{"compound": "Ba3PtN", "space_group": "Pm-3m", "method": "r2SCAN", "density [g/cm³]": 6.649, "mean distance to the nearest neighbour [Å]": 2.909, "lattice constant a [Å]": 5.373, "mean distance from the Pt site to its 12 nearest neighbours [Å]": 3.799}